Simulation summary

crystal  case  theory  bond length H-Al (the shortest at the defect) [Å]
sapphire (Al₂O₃)  v(O)-Hᵢ, charge state -3, C1 symmetry  PBEsol at r2SCAN's lattice  1.624